Simulation summary

## HfO2 (space group Pca21), C on O's site, charge -2, at a 4-fold site of O, C1 symmetry
DFT-r2SCAN results
average C–Hf bond length over 4 bonds to the defect C: 2.104 Å
total spin moment m_spin: 0 μ_B